Relaxed structures from a DFT study of these cases:
- MoF6 adsorbed on Si0.5Ge0.5(100)-(2×1), with one H on each dimer atom
- the reaction MoF6 → MoF5* + F* (opening one of the surface's Si-Ge bonds) on Si0.5Ge0.5(100)-(2×1), with one H on each dimer atom
- the reaction Si-H* + MoF6 → Si-F* + MoHF5 on Si0.5Ge0.5(100)-(2×1), with one H on each dimer atom
- the reaction Ge-H* + MoF6 → Ge-F* + MoHF5 on Si0.5Ge0.5(100)-(2×1), with one H on each dimer atom
- the reaction Si-H* + MoF6 → Si-MoF5* + HF on Si0.5Ge0.5(100)-(2×1), with one H on each dimer atom
- the reaction Ge-H* + MoF6 → Ge-MoF5* + HF on Si0.5Ge0.5(100)-(2×1), with one H on each dimer atom

They can include metastable forms and reference structures, such as a clean host or a free molecule. Learned potentials proposed many of the starting structures, and made any amorphous part.

A slab (F6Ge28H24MoSi28), relaxed in r2SCAN+rVV10 with the first 32 atoms held:
87
Lattice="11.0667 0 0 0 11.0667 0 0 0 30" pbc="T T F"
H 3.598 0.842 6.015
H 9.121 0.841 6.006
H 4.704 1.916 6.021
H 10.257 1.954 6.036
H 0.807 3.582 6.037
H 6.372 3.599 6.017
H 1.93 4.685 6.029
H 7.483 4.721 6.046
H 9.133 6.326 6.044
H 3.584 6.371 6
H 4.724 7.488 6.036
H 10.237 7.505 6.044
H 0.831 9.102 6.049
H 6.342 9.119 6.042
H 1.928 10.234 6.017
H 7.467 10.225 6.018
Ge 2.767 0 6.959
Ge 8.3 0 6.959
Si 0 2.767 6.959
Ge 5.533 2.767 6.959
Ge 2.767 5.533 6.959
Si 8.3 5.533 6.959
Si 0 8.3 6.959
Si 5.533 8.3 6.959
Si 1.383 1.383 8.343
Ge 6.917 1.383 8.343
Si 4.15 4.15 8.343
Ge 9.683 4.15 8.343
Si 1.383 6.917 8.343
Si 6.917 6.917 8.343
Ge 4.15 9.683 8.343
Ge 9.683 9.683 8.343
Si 2.742 2.801 9.675
Si 0.036 5.518 9.701
Ge 5.53 5.538 9.722
Ge 2.751 8.281 9.743
Si 8.264 8.284 9.688
Si 5.542 11.062 9.711
Ge 11.064 0.046 9.76
Ge 8.337 2.736 9.79
Ge 4.142 1.405 11.023
Ge 9.648 6.879 11.023
Si 1.367 4.128 11.097
Si 6.934 4.166 11.055
Si 1.396 9.706 11.058
Ge 6.905 9.668 11.124
Si 9.718 1.394 11.236
Ge 4.16 6.922 11.225
Ge 5.586 2.8 12.419
Si 8.257 5.497 12.408
Ge 11.051 8.323 12.362
Si 2.771 11.065 12.36
Si 0.064 2.777 12.554
Ge 2.693 5.493 12.589
Si 5.535 8.348 12.61
Ge 8.324 11.026 12.604
Si 1.458 1.296 13.819
Si 7.016 6.916 13.824
Si 4.068 9.784 13.845
Ge 6.852 1.387 13.942
Ge 4.158 4.046 13.934
Ge 9.673 4.209 13.862
Ge 1.282 6.998 13.931
Si 9.775 9.608 13.901
Si 4.997 0.445 15.132
Si 5.438 5.7 15.053
Si 10.536 6.044 15.147
Ge 2.239 8.899 15.128
Si 0.491 10.607 15.061
Ge 3.247 2.156 15.184
Ge 8.824 7.793 15.153
Ge 8.366 2.729 15.282
F 4.349 6.834 15.533
H 9.344 1.779 15.985
H 7.638 3.521 16.368
H 5.348 0.026 16.518
H 10.878 5.652 16.542
H 0.144 11.017 16.452
H 2.821 2.528 16.605
F 5.913 5.29 16.568
H 8.384 8.169 16.569
H 2.616 8.56 16.577
F 3.415 5.267 17.333
F 5.832 7.765 17.423
Mo 4.483 6.637 17.986
F 3.699 8.094 18.849
F 4.505 5.775 19.627

A slab (F6Ge28H24MoSi28), relaxed in r2SCAN+rVV10 with the first 32 atoms held:
87
Lattice="11.0667 0 0 0 11.0667 0 0 0 30" pbc="T T F"
H 3.598 0.842 6.015
H 9.121 0.841 6.006
H 4.704 1.916 6.021
H 10.257 1.954 6.036
H 0.807 3.582 6.037
H 6.372 3.599 6.017
H 1.93 4.685 6.029
H 7.483 4.721 6.046
H 9.133 6.326 6.044
H 3.584 6.371 6
H 4.724 7.488 6.036
H 10.237 7.505 6.044
H 0.831 9.102 6.049
H 6.342 9.119 6.042
H 1.928 10.234 6.017
H 7.467 10.225 6.018
Ge 2.767 0 6.959
Ge 8.3 0 6.959
Si 0 2.767 6.959
Ge 5.533 2.767 6.959
Ge 2.767 5.533 6.959
Si 8.3 5.533 6.959
Si 0 8.3 6.959
Si 5.533 8.3 6.959
Si 1.383 1.383 8.343
Ge 6.917 1.383 8.343
Si 4.15 4.15 8.343
Ge 9.683 4.15 8.343
Si 1.383 6.917 8.343
Si 6.917 6.917 8.343
Ge 4.15 9.683 8.343
Ge 9.683 9.683 8.343
Si 2.726 2.806 9.676
Si 0.05 5.514 9.707
Ge 5.533 5.533 9.722
Ge 2.752 8.278 9.746
Si 8.258 8.305 9.691
Si 5.552 11.046 9.719
Ge 11.062 0.046 9.762
Ge 8.333 2.739 9.791
Ge 4.122 1.385 10.988
Ge 9.667 6.905 10.988
Si 1.368 4.127 11.135
Si 6.932 4.161 11.061
Si 1.391 9.702 11.059
Si 9.711 1.393 11.235
Ge 4.164 6.921 11.223
Ge 6.912 9.671 11.175
Ge 5.541 2.771 12.375
Si 8.28 5.544 12.353
Ge 11.045 8.332 12.374
Si 2.768 11.057 12.354
Si 0.035 2.762 12.584
Ge 2.729 5.491 12.62
Si 5.541 8.308 12.646
Ge 8.341 11.059 12.663
Si 1.459 1.285 13.82
Ge 9.629 4.237 13.843
Si 6.994 6.838 13.841
Si 4.081 9.778 13.833
Ge 1.285 6.987 13.927
Si 9.781 9.608 13.945
Ge 6.828 1.438 13.961
Ge 4.227 4.075 13.95
Si 4.981 0.455 15.126
Si 6.064 5.084 15.117
Si 10.524 6.043 15.137
Ge 8.798 7.769 15.136
Ge 2.271 8.876 15.129
Si 0.522 10.594 15.087
Ge 3.252 2.179 15.151
Ge 7.779 3.34 15.174
F 8.314 0.006 16.338
H 5.295 0.018 16.512
H 5.715 5.505 16.504
H 10.871 5.633 16.528
H 0.22 11.026 16.478
H 2.816 2.528 16.581
H 8.22 3.046 16.61
H 8.348 8.089 16.562
H 2.68 8.528 16.566
Mo 8.303 0.015 18.211
F 6.988 1.308 18.169
F 9.601 1.322 18.175
F 7.005 9.775 18.176
F 9.615 9.786 18.199
F 8.293 0.027 20.048

A slab (F6Ge28H24MoSi28), relaxed in r2SCAN+rVV10 with the first 32 atoms held:
87
Lattice="11.0667 0 0 0 11.0667 0 0 0 30" pbc="T T F"
H 3.598 0.842 6.015
H 9.121 0.841 6.006
H 4.704 1.916 6.021
H 10.257 1.954 6.036
H 0.807 3.582 6.037
H 6.372 3.599 6.017
H 1.93 4.685 6.029
H 7.483 4.721 6.046
H 9.133 6.326 6.044
H 3.584 6.371 6
H 4.724 7.488 6.036
H 10.237 7.505 6.044
H 0.831 9.102 6.049
H 6.342 9.119 6.042
H 1.928 10.234 6.017
H 7.467 10.225 6.018
Ge 2.767 0 6.959
Ge 8.3 0 6.959
Si 0 2.767 6.959
Ge 5.533 2.767 6.959
Ge 2.767 5.533 6.959
Si 8.3 5.533 6.959
Si 0 8.3 6.959
Si 5.533 8.3 6.959
Si 1.383 1.383 8.343
Ge 6.917 1.383 8.343
Si 4.15 4.15 8.343
Ge 9.683 4.15 8.343
Si 1.383 6.917 8.343
Si 6.917 6.917 8.343
Ge 4.15 9.683 8.343
Ge 9.683 9.683 8.343
Si 2.726 2.808 9.683
Si 0.062 5.507 9.702
Ge 5.53 5.533 9.721
Ge 2.752 8.274 9.742
Si 8.262 8.299 9.685
Si 5.542 11.061 9.703
Ge 11.063 0.045 9.764
Ge 8.328 2.74 9.788
Ge 4.12 1.387 10.996
Ge 9.684 6.9 10.977
Si 6.922 4.158 11.062
Si 1.396 9.697 11.055
Ge 6.907 9.688 11.135
Si 9.711 1.403 11.233
Si 1.375 4.131 11.155
Ge 4.161 6.915 11.226
Si 8.291 5.533 12.332
Ge 5.547 2.765 12.391
Ge 0 8.312 12.371
Si 2.764 11.052 12.356
Si 0.023 2.771 12.593
Si 5.515 8.364 12.595
Ge 8.34 11.046 12.627
Ge 2.735 5.501 12.654
Si 7.083 6.993 13.702
Si 1.426 1.26 13.81
Ge 6.823 1.393 13.947
Ge 9.612 4.255 13.871
Si 9.786 9.604 13.902
Si 4.063 9.772 13.85
Ge 4.168 3.995 13.97
Ge 1.283 6.986 13.966
H 6.276 5.995 14.54
Si 4.977 0.431 15.138
Ge 8.806 7.81 15.138
Si 0.494 10.581 15.072
Ge 3.2 2.109 15.159
Ge 7.849 3.212 15.216
Si 10.509 6.06 15.168
Ge 2.259 8.879 15.152
Si 5.86 4.574 15.556
F 5.173 7.415 15.946
H 5.336 0.009 16.521
H 8.293 8.196 16.527
H 0.132 11.015 16.452
H 2.771 2.486 16.58
H 8.344 2.797 16.607
H 10.835 5.655 16.564
H 2.64 8.58 16.604
F 3.517 5.845 16.896
F 5.306 3.949 17.044
Mo 5.239 6.211 17.458
F 7.019 5.806 17.774
F 5.528 7.847 18.252
F 4.739 5.448 19.074

A slab (F6Ge28H24MoSi28), relaxed in r2SCAN+rVV10 with the first 32 atoms held:
87
Lattice="11.0667 0 0 0 11.0667 0 0 0 30" pbc="T T F"
H 3.598 0.842 6.015
H 9.121 0.841 6.006
H 4.704 1.916 6.021
H 10.257 1.954 6.036
H 0.807 3.582 6.037
H 6.372 3.599 6.017
H 1.93 4.685 6.029
H 7.483 4.721 6.046
H 9.133 6.326 6.044
H 3.584 6.371 6
H 4.724 7.488 6.036
H 10.237 7.505 6.044
H 0.831 9.102 6.049
H 6.342 9.119 6.042
H 1.928 10.234 6.017
H 7.467 10.225 6.018
Ge 2.767 0 6.959
Ge 8.3 0 6.959
Si 0 2.767 6.959
Ge 5.533 2.767 6.959
Ge 2.767 5.533 6.959
Si 8.3 5.533 6.959
Si 0 8.3 6.959
Si 5.533 8.3 6.959
Si 1.383 1.383 8.343
Ge 6.917 1.383 8.343
Si 4.15 4.15 8.343
Ge 9.683 4.15 8.343
Si 1.383 6.917 8.343
Si 6.917 6.917 8.343
Ge 4.15 9.683 8.343
Ge 9.683 9.683 8.343
Si 5.541 0 9.714
Si 2.749 2.799 9.666
Si 0.027 5.522 9.702
Ge 5.528 5.539 9.728
Ge 2.756 8.276 9.744
Si 8.263 8.286 9.688
Ge 0 0.04 9.758
Ge 8.333 2.738 9.79
Ge 4.144 1.413 11.032
Ge 9.632 6.877 11.036
Si 1.384 4.135 11.07
Si 6.933 4.165 11.063
Si 1.397 9.699 11.056
Ge 6.898 9.663 11.122
Si 9.717 1.391 11.225
Ge 4.16 6.923 11.238
Ge 5.571 2.825 12.44
Si 8.234 5.502 12.434
Ge 11.048 8.32 12.363
Si 2.775 11.058 12.356
Si 0.105 2.758 12.503
Ge 2.696 5.475 12.591
Si 5.552 8.34 12.624
Ge 8.334 11.013 12.596
Si 1.466 1.289 13.808
Ge 9.762 4.227 13.789
Si 4.08 9.787 13.843
Ge 6.817 1.352 13.925
Si 6.965 6.881 13.887
Ge 1.278 6.988 13.926
Si 9.767 9.589 13.908
Ge 4.164 4.078 13.978
Ge 8.404 2.733 15.123
Si 5.247 5.858 15.134
Ge 2.243 8.896 15.114
Si 0.484 10.608 15.053
Si 4.971 0.453 15.159
Ge 3.231 2.17 15.186
Si 10.534 6.042 15.16
H 4.201 6.911 15.246
Ge 8.804 7.776 15.165
F 7.433 4.117 15.866
H 9.032 2.138 16.391
H 0.136 11.033 16.44
H 5.339 0.023 16.534
H 10.883 5.612 16.541
H 2.768 2.511 16.603
H 8.406 8.173 16.588
H 2.628 8.566 16.562
F 5.512 5.596 16.746
F 5.541 3.019 17.086
F 7.857 5.632 17.82
Mo 6.776 4.138 17.956
F 8.18 3.282 18.85
F 5.728 3.919 19.476

A slab (F6Ge28H24MoSi28), relaxed in r2SCAN+rVV10 with the first 32 atoms held:
87
Lattice="11.0667 0 0 0 11.0667 0 0 0 30" pbc="T T F"
H 3.598 0.842 6.015
H 9.121 0.841 6.006
H 4.704 1.916 6.021
H 10.257 1.954 6.036
H 0.807 3.582 6.037
H 6.372 3.599 6.017
H 1.93 4.685 6.029
H 7.483 4.721 6.046
H 9.133 6.326 6.044
H 3.584 6.371 6
H 4.724 7.488 6.036
H 10.237 7.505 6.044
H 0.831 9.102 6.049
H 6.342 9.119 6.042
H 1.928 10.234 6.017
H 7.467 10.225 6.018
Ge 2.767 0 6.959
Ge 8.3 0 6.959
Si 0 2.767 6.959
Ge 5.533 2.767 6.959
Ge 2.767 5.533 6.959
Si 8.3 5.533 6.959
Si 0 8.3 6.959
Si 5.533 8.3 6.959
Si 1.383 1.383 8.343
Ge 6.917 1.383 8.343
Si 4.15 4.15 8.343
Ge 9.683 4.15 8.343
Si 1.383 6.917 8.343
Si 6.917 6.917 8.343
Ge 4.15 9.683 8.343
Ge 9.683 9.683 8.343
Si 2.725 2.808 9.677
Si 0.052 5.513 9.707
Ge 5.531 5.534 9.722
Ge 2.754 8.275 9.745
Si 8.259 8.303 9.69
Si 5.55 11.047 9.718
Ge 11.063 0.045 9.762
Ge 8.331 2.74 9.79
Ge 4.119 1.388 10.987
Ge 9.669 6.901 10.989
Si 1.372 4.131 11.14
Si 6.929 4.163 11.062
Si 1.394 9.698 11.057
Si 9.716 1.399 11.231
Ge 4.159 6.915 11.227
Ge 6.906 9.665 11.171
Ge 5.531 2.78 12.374
Si 8.28 5.544 12.355
Ge 11.058 8.321 12.372
Si 2.769 11.056 12.353
Si 0.039 2.767 12.584
Ge 2.729 5.491 12.64
Si 5.536 8.303 12.646
Ge 8.341 11.059 12.642
Si 1.462 1.287 13.817
Ge 9.632 4.241 13.846
Si 6.991 6.836 13.841
Si 4.079 9.775 13.833
Ge 6.828 1.44 13.935
Si 9.783 9.607 13.916
Ge 4.227 4.076 13.978
Ge 1.286 6.987 13.954
Si 4.993 0.451 15.116
Si 6.078 5.08 15.127
Si 10.511 6.049 15.148
Ge 8.793 7.784 15.126
Ge 2.267 8.89 15.139
Si 0.509 10.599 15.076
Ge 3.255 2.165 15.159
Ge 7.783 3.325 15.165
F 2.772 5.569 16.325
H 5.351 0.027 16.5
H 5.774 5.516 16.516
H 10.811 5.627 16.541
H 8.358 8.158 16.549
H 0.16 11.021 16.464
H 2.802 2.466 16.589
H 8.202 2.977 16.601
H 2.691 8.591 16.579
F 1.458 4.235 18.131
F 4.069 4.223 18.137
Mo 2.768 5.529 18.196
F 1.469 6.837 18.194
F 4.077 6.826 18.196
F 2.765 5.487 20.032

A slab (F6Ge28H24MoSi28), relaxed in r2SCAN+rVV10 with the first 32 atoms held:
87
Lattice="11.0667 0 0 0 11.0667 0 0 0 30" pbc="T T F"
H 3.598 0.842 6.015
H 9.121 0.841 6.006
H 4.704 1.916 6.021
H 10.257 1.954 6.036
H 0.807 3.582 6.037
H 6.372 3.599 6.017
H 1.93 4.685 6.029
H 7.483 4.721 6.046
H 9.133 6.326 6.044
H 3.584 6.371 6
H 4.724 7.488 6.036
H 10.237 7.505 6.044
H 0.831 9.102 6.049
H 6.342 9.119 6.042
H 1.928 10.234 6.017
H 7.467 10.225 6.018
Ge 2.767 0 6.959
Ge 8.3 0 6.959
Si 0 2.767 6.959
Ge 5.533 2.767 6.959
Ge 2.767 5.533 6.959
Si 8.3 5.533 6.959
Si 0 8.3 6.959
Si 5.533 8.3 6.959
Si 1.383 1.383 8.343
Ge 6.917 1.383 8.343
Si 4.15 4.15 8.343
Ge 9.683 4.15 8.343
Si 1.383 6.917 8.343
Si 6.917 6.917 8.343
Ge 4.15 9.683 8.343
Ge 9.683 9.683 8.343
Si 2.725 2.808 9.679
Si 0.052 5.513 9.71
Ge 5.531 5.534 9.724
Ge 2.753 8.276 9.749
Si 8.26 8.302 9.692
Si 5.549 11.047 9.722
Ge 11.064 0.045 9.763
Ge 8.331 2.741 9.794
Ge 4.12 1.388 10.988
Ge 9.669 6.901 10.99
Si 1.374 4.132 11.14
Si 6.929 4.163 11.063
Si 1.393 9.699 11.058
Si 9.715 1.399 11.23
Ge 4.158 6.914 11.227
Ge 6.906 9.664 11.171
Ge 5.528 2.783 12.379
Si 8.28 5.543 12.357
Ge 11.06 8.319 12.376
Si 2.768 11.057 12.356
Si 0.039 2.767 12.59
Ge 2.729 5.49 12.65
Ge 8.341 11.059 12.649
Si 5.536 8.302 12.652
Si 1.463 1.288 13.822
Ge 9.632 4.241 13.848
Si 6.991 6.835 13.845
Si 4.077 9.775 13.835
Ge 6.826 1.44 13.934
Si 9.784 9.606 13.918
Ge 4.226 4.076 13.982
Ge 1.286 6.987 13.957
Si 4.99 0.453 15.122
Si 6.076 5.082 15.136
Ge 8.794 7.783 15.131
Ge 2.266 8.889 15.148
Si 0.51 10.599 15.081
Ge 3.254 2.169 15.169
Ge 7.78 3.327 15.17
Si 10.511 6.049 15.157
F 2.757 5.55 16.271
H 5.353 0.026 16.503
H 5.775 5.518 16.523
H 10.809 5.623 16.548
H 0.156 11.022 16.466
H 2.801 2.47 16.598
H 8.202 2.974 16.603
H 8.356 8.161 16.551
H 2.692 8.588 16.585
F 1.445 4.248 18.11
F 4.081 4.236 18.11
F 1.452 6.84 18.138
F 4.091 6.826 18.116
Mo 2.767 5.538 18.159
F 2.774 5.536 20.001

A slab (F6Ge28H24MoSi28), relaxed in r2SCAN+rVV10 with the first 32 atoms held:
87
Lattice="11.0667 0 0 0 11.0667 0 0 0 30" pbc="T T F"
H 3.598 0.842 6.015
H 9.121 0.841 6.005
H 4.704 1.916 6.021
H 10.257 1.954 6.036
H 0.807 3.582 6.037
H 6.372 3.599 6.017
H 1.93 4.685 6.029
H 7.483 4.721 6.046
H 9.133 6.326 6.044
H 3.584 6.371 6
H 4.724 7.489 6.036
H 10.237 7.505 6.044
H 0.831 9.102 6.049
H 6.342 9.119 6.042
H 1.928 10.234 6.017
H 7.467 10.225 6.018
Ge 2.767 0 6.959
Ge 8.3 0 6.959
Si 0 2.767 6.959
Ge 5.533 2.767 6.959
Ge 2.767 5.533 6.959
Si 8.3 5.533 6.959
Si 0 8.3 6.959
Si 5.533 8.3 6.959
Si 1.383 1.383 8.343
Ge 6.917 1.383 8.343
Si 4.15 4.15 8.343
Ge 9.683 4.15 8.343
Si 1.383 6.917 8.343
Si 6.917 6.917 8.343
Ge 4.15 9.683 8.343
Ge 9.683 9.683 8.343
Si 2.725 2.808 9.678
Si 0.05 5.515 9.711
Ge 5.531 5.534 9.724
Ge 2.751 8.278 9.749
Si 8.261 8.302 9.692
Si 5.552 11.046 9.722
Ge 11.065 0.044 9.764
Ge 8.333 2.738 9.793
Ge 4.119 1.385 10.983
Ge 9.669 6.904 10.994
Si 1.369 4.13 11.138
Si 6.932 4.163 11.056
Si 1.392 9.7 11.063
Si 9.715 1.394 11.233
Ge 4.159 6.919 11.224
Ge 6.912 9.666 11.172
Ge 5.536 2.775 12.368
Si 8.278 5.542 12.357
Ge 11.054 8.325 12.387
Si 2.77 11.059 12.357
Si 0.037 2.764 12.589
Ge 2.723 5.496 12.636
Si 5.539 8.305 12.646
Ge 8.349 11.052 12.659
Si 1.458 1.283 13.823
Ge 9.634 4.243 13.847
Si 6.989 6.837 13.842
Si 4.083 9.777 13.83
Ge 6.829 1.439 13.934
Si 9.785 9.602 13.947
Ge 4.226 4.073 13.952
Ge 1.284 6.991 13.958
Si 4.992 0.456 15.118
Si 6.064 5.079 15.119
Ge 8.783 7.771 15.147
Ge 2.279 8.89 15.149
Si 0.521 10.6 15.103
Ge 3.255 2.175 15.153
Ge 7.778 3.33 15.167
Si 10.511 6.044 15.163
H 5.348 0.036 16.503
H 5.716 5.496 16.508
H 10.847 5.588 16.538
H 0.185 11.058 16.478
H 2.827 2.521 16.585
H 8.191 2.982 16.604
H 8.309 8.135 16.555
H 2.735 8.555 16.572
F 11.058 8.336 17.06
F 1.334 6.906 18.741
F 9.809 6.9 18.848
Mo 0.05 8.207 18.944
F 1.352 9.522 18.953
F 9.829 9.515 19.013
F 0.112 8.069 20.774

A slab (F6Ge28H24MoSi28), relaxed in r2SCAN+rVV10 with the first 32 atoms held:
87
Lattice="11.0667 0 0 0 11.0667 0 0 0 30" pbc="T T F"
H 3.598 0.842 6.015
H 9.121 0.841 6.005
H 4.704 1.916 6.021
H 10.257 1.954 6.036
H 0.807 3.582 6.037
H 6.372 3.599 6.017
H 1.93 4.685 6.029
H 7.483 4.721 6.046
H 9.133 6.326 6.044
H 3.584 6.371 6
H 4.724 7.489 6.036
H 10.237 7.505 6.044
H 0.831 9.102 6.049
H 6.342 9.119 6.042
H 1.928 10.234 6.017
H 7.467 10.225 6.018
Ge 2.767 0 6.959
Ge 8.3 0 6.959
Si 0 2.767 6.959
Ge 5.533 2.767 6.959
Ge 2.767 5.533 6.959
Si 8.3 5.533 6.959
Si 0 8.3 6.959
Si 5.533 8.3 6.959
Si 1.383 1.383 8.343
Ge 6.917 1.383 8.343
Si 4.15 4.15 8.343
Ge 9.683 4.15 8.343
Si 1.383 6.917 8.343
Si 6.917 6.917 8.343
Ge 4.15 9.683 8.343
Ge 9.683 9.683 8.343
Si 2.725 2.808 9.679
Si 0.053 5.513 9.71
Ge 5.531 5.534 9.724
Ge 2.753 8.276 9.749
Si 8.26 8.302 9.692
Si 5.549 11.047 9.722
Ge 11.064 0.045 9.763
Ge 8.331 2.742 9.794
Ge 4.12 1.388 10.989
Ge 9.669 6.902 10.989
Si 1.374 4.132 11.14
Si 6.929 4.163 11.062
Si 1.393 9.699 11.058
Si 9.716 1.399 11.23
Ge 4.158 6.914 11.227
Ge 6.906 9.665 11.171
Ge 5.528 2.783 12.379
Si 8.28 5.544 12.356
Ge 11.059 8.319 12.376
Si 2.768 11.057 12.356
Si 0.04 2.767 12.59
Ge 8.341 11.059 12.649
Ge 2.729 5.49 12.65
Si 5.536 8.303 12.652
Si 1.463 1.288 13.822
Ge 9.633 4.242 13.847
Si 6.992 6.835 13.844
Si 4.077 9.775 13.835
Ge 6.826 1.44 13.934
Si 9.784 9.606 13.918
Ge 4.227 4.076 13.983
Ge 1.286 6.987 13.956
Si 4.99 0.453 15.122
Si 6.076 5.082 15.135
Ge 8.794 7.783 15.131
Ge 2.266 8.889 15.148
Si 0.51 10.599 15.082
Ge 3.254 2.169 15.169
Ge 7.781 3.328 15.17
Si 10.511 6.049 15.157
F 2.765 5.56 16.274
H 5.353 0.026 16.503
H 5.776 5.519 16.523
H 10.811 5.624 16.548
H 0.157 11.023 16.467
H 2.8 2.469 16.597
H 8.204 2.974 16.602
H 8.356 8.16 16.551
H 2.691 8.587 16.585
F 1.444 4.244 18.101
F 4.088 4.228 18.1
F 4.091 6.82 18.13
Mo 2.771 5.528 18.162
F 1.461 6.835 18.151
F 2.779 5.486 20.002

A slab (FGe28H23Si28), relaxed in r2SCAN+rVV10 with the first 32 atoms held:
80
Lattice="11.0667 0 0 0 11.0667 0 0 0 30" pbc="T T F"
H 3.598 0.842 6.015
H 9.121 0.841 6.005
H 4.704 1.916 6.021
H 10.257 1.954 6.036
H 0.807 3.582 6.037
H 6.372 3.599 6.017
H 1.93 4.685 6.029
H 7.483 4.721 6.046
H 9.133 6.326 6.044
H 3.584 6.371 6
H 4.724 7.489 6.036
H 10.237 7.505 6.044
H 0.831 9.102 6.049
H 6.342 9.119 6.042
H 1.928 10.234 6.017
H 7.467 10.225 6.018
Ge 2.767 0 6.959
Ge 8.3 0 6.959
Si 0 2.767 6.959
Ge 5.533 2.767 6.959
Ge 2.767 5.533 6.959
Si 8.3 5.533 6.959
Si 0 8.3 6.959
Si 5.533 8.3 6.959
Si 1.383 1.383 8.343
Ge 6.917 1.383 8.343
Si 4.15 4.15 8.343
Ge 9.683 4.15 8.343
Si 1.383 6.917 8.343
Si 6.917 6.917 8.343
Ge 4.15 9.683 8.343
Ge 9.683 9.683 8.343
Si 2.724 2.807 9.675
Si 0.05 5.513 9.703
Ge 5.536 5.533 9.72
Ge 2.753 8.278 9.741
Si 8.257 8.305 9.689
Si 5.549 11.047 9.714
Ge 11.065 0.043 9.761
Ge 8.333 2.741 9.786
Ge 4.117 1.384 10.985
Ge 9.663 6.9 10.984
Si 1.367 4.128 11.135
Si 6.936 4.164 11.061
Si 1.394 9.697 11.059
Si 9.715 1.397 11.226
Ge 4.165 6.92 11.218
Ge 6.905 9.669 11.171
Ge 5.535 2.776 12.363
Si 8.28 5.548 12.36
Ge 11.046 8.321 12.367
Si 2.767 11.057 12.355
Si 0.036 2.761 12.576
Ge 2.734 5.492 12.61
Si 5.534 8.308 12.641
Ge 8.339 11.064 12.636
Si 1.458 1.288 13.822
Ge 9.633 4.23 13.85
Si 6.984 6.844 13.845
Si 4.08 9.78 13.838
Ge 6.828 1.442 13.932
Ge 4.226 4.077 13.944
Ge 1.299 6.987 13.929
Si 9.776 9.614 13.913
Si 4.993 0.462 15.11
Ge 3.256 2.182 15.145
Si 6.062 5.08 15.113
Si 10.517 6.061 15.107
Ge 8.787 7.794 15.119
Ge 2.265 8.884 15.126
Si 0.507 10.594 15.073
Ge 7.773 3.328 15.162
H 5.344 0.047 16.5
H 5.717 5.491 16.506
H 0.163 11.006 16.466
H 2.829 2.526 16.58
H 8.183 2.984 16.602
F 10.877 5.634 16.619
H 8.38 8.145 16.557
H 2.664 8.539 16.569

A slab (F6Ge28H24MoSi28), relaxed in r2SCAN+rVV10 with the first 32 atoms held:
87
Lattice="11.0667 0 0 0 11.0667 0 0 0 30" pbc="T T F"
H 3.598 0.842 6.015
H 9.121 0.841 6.005
H 4.704 1.916 6.021
H 10.257 1.954 6.036
H 0.807 3.582 6.037
H 6.372 3.599 6.017
H 1.93 4.685 6.029
H 7.483 4.721 6.046
H 9.133 6.326 6.044
H 3.584 6.371 6
H 4.724 7.489 6.036
H 10.237 7.505 6.044
H 0.831 9.102 6.049
H 6.342 9.119 6.042
H 1.928 10.234 6.017
H 7.467 10.225 6.018
Ge 2.767 0 6.959
Ge 8.3 0 6.959
Si 0 2.767 6.959
Ge 5.533 2.767 6.959
Ge 2.767 5.533 6.959
Si 8.3 5.533 6.959
Si 0 8.3 6.959
Si 5.533 8.3 6.959
Si 1.383 1.383 8.343
Ge 6.917 1.383 8.343
Si 4.15 4.15 8.343
Ge 9.683 4.15 8.343
Si 1.383 6.917 8.343
Si 6.917 6.917 8.343
Ge 4.15 9.683 8.343
Ge 9.683 9.683 8.343
Si 2.725 2.809 9.678
Si 0.05 5.515 9.711
Ge 5.531 5.535 9.724
Ge 2.751 8.278 9.749
Si 8.261 8.302 9.692
Si 5.552 11.046 9.722
Ge 11.065 0.044 9.765
Ge 8.333 2.739 9.793
Ge 4.119 1.386 10.983
Ge 9.668 6.904 10.994
Si 1.369 4.13 11.138
Si 6.932 4.163 11.057
Si 1.392 9.7 11.063
Si 9.715 1.395 11.232
Ge 4.159 6.919 11.224
Ge 6.912 9.666 11.172
Ge 5.536 2.776 12.368
Si 8.278 5.542 12.358
Ge 11.054 8.324 12.387
Si 2.77 11.059 12.357
Si 0.037 2.765 12.589
Ge 2.722 5.497 12.637
Si 5.539 8.305 12.646
Ge 8.349 11.053 12.658
Si 1.458 1.284 13.823
Ge 9.634 4.243 13.848
Si 6.988 6.836 13.842
Si 4.084 9.777 13.83
Ge 6.83 1.44 13.934
Si 9.786 9.602 13.946
Ge 4.226 4.074 13.951
Ge 1.284 6.991 13.959
Si 4.992 0.457 15.118
Si 6.064 5.079 15.12
Ge 8.782 7.773 15.146
Ge 2.281 8.891 15.149
Si 0.521 10.6 15.102
Ge 3.255 2.176 15.153
Ge 7.778 3.33 15.168
Si 10.51 6.045 15.166
H 5.349 0.036 16.503
H 5.717 5.496 16.509
H 10.841 5.588 16.542
H 0.185 11.059 16.477
H 2.827 2.522 16.585
H 8.191 2.982 16.604
H 8.307 8.139 16.554
H 2.736 8.555 16.572
F 0.005 8.315 17.046
F 9.746 9.62 18.841
F 1.267 7.014 18.887
F 9.714 7.029 18.876
Mo 11.041 8.319 18.937
F 1.302 9.609 18.915
F 11.013 8.325 20.773
